Calculated properties

Q: What does LDA give for orthorhombic Ti17MoSi6C6 (space group Amm2, #38)?
A: The density of electronic states g(E) within roughly 0.4 eV on either side of the Fermi level is 0.599 states/eV per atom.

Q: What does r2SCAN+rVV10 give for hexagonal TaMo3Se6Te2 (space group P-6m2, #187)?
A: The unit cell dimension a is 3.359 Å and the lattice parameter c is 27.03 Å.

Task: estimate the GGA-PBEsol result for chlorine substituting for phosphorus in tetragonal barium manganese iron phosphide (BaMnFeP2) (space group I-4m2, #119) (1 in 10).
Answer: density of electronic states g(E) within roughly 0.4 eV on either side of the Fermi level 0.859 states/eV per atom, spin polarisation in the vicinity of the Fermi level -13.78 % and largest atomic spin magnetic moment 0.621 μ_B

Q: What does GGA-PBEsol give for monoclinic Cd2Zn2Se3Te (space group C2, #5)?
A: The arithmetic mean of the Voigt and Reuss shear moduli is 20.29 GPa, the Young's modulus (Voigt–Reuss–Hill average) is 54.15 GPa and the ν_VRH is 0.335.

Task: estimate the BLYP result for selenium substituting for sulfur (next to 1 As and 3 Bi) in orthorhombic Bi3AsS6 (space group Cmc21, #36) (1 in 24) (remark: doubtful: it includes the strain energy of another functional's geometry).
Answer: ΔE_sub -0.22 eV

Task: estimate the HSE06 result for a neutral vacancy on the scandium sublattice in cubic Sc-Ir-Co compound Sc2IrCo (space group Fm-3m, #225) (32-atom cell, from the pure elements) (remark: doubtful: it includes the strain energy of another functional's geometry).
Answer: energy of formation 4.74 eV

Task: estimate the HSE06 result for monoclinic Co-Pd-Mn compound Co4Pd3Mn2 (space group C2/m, #12).
Answer: magnetic moment per atom 1.86 μB per atom

Q: What does r²SCAN give for the (100) surface of orthorhombic barium strontium zinc phosphide (BaSrZnP2) (space group Cmc21, #36) (4.2 Å film)?
A: The surface energy per unit area is 0.67 J/m^2.

Q: What does AM05 give for alpha-magnesium silver antimonide (remark: doubtful: it includes the strain energy of another functional's geometry)?
A: The formation energy is -0.23 eV per atom.

Task: estimate the GGA-PBEsol result for a (110) surface slab of Hf-Zn-In compound Hf2ZnIn (about 8 Å thick).
Answer: calculated VBM–CBM gap 0.00 eV

Task: estimate the r²SCAN result for a neutral phosphorus-on-indium antisite (next to 3 P and 1 Sb) in trigonal In2GaPSb2 (space group P3m1, #156) (24-atom cell).
Answer: mean outward NN displacement Δr around the defect -0.128 Å and largest host-atom relaxation distance 0.218 Å

Task: estimate the GGA-PBEsol result for monoclinic vanadium tin sulfide (VSnS4) (space group P21/c, #14).
Answer: magnetic moment per atom 0.19 μB per atom

Task: estimate the r²SCAN result for orthorhombic lead cadmium sulfide (Pb2CdS3) (space group Immm, #71).
Answer: unit cell dimension a 4.058 Å, cell length b 5.896 Å, lattice parameter c 12.31 Å, crystallographic density Dx 7.025 g/cm^3, ⟨dNN⟩ 2.806 Å and shortest nearest-neighbor distance 2.730 Å

Q: What does GGA-PBEsol give for monoclinic Ti-Pd-Pt compound Ti10PdPt (space group C2/m, #12)?
A: The crystallographic density Dx is 6.774 g/cm^3, the ⟨dNN⟩ is 2.703 Å, the unit cell dimension a is 8.703 Å, the cell length b is 6.461 Å, the lattice parameter c is 7.140 Å and the β (conventional cell) is 107.7 degrees.

Task: estimate the r²SCAN result for Sb substituting for Te (next to 2 Cd and 2 Zn) in CdZnTe2 (space group C2) (5.56% Sb).
Answer: unit cell dimension a 6.297 Å, cell length b 19.17 Å, lattice parameter c 6.303 Å, mean dopant-site bond length (CN = 4) 2.688 Å and change in average atomic volume -0.221 %

Task: estimate the AM05 result for a neutral vacancy on the lanthanum sublattice (site 1 of 2) in monoclinic lanthanum platinum silicide (La3Pt2Si4) (space group C2/m, #12) (27-atom cell).
Answer: density of electronic states g(E) within roughly 0.4 eV on either side of the Fermi level 0.607 states/eV per atom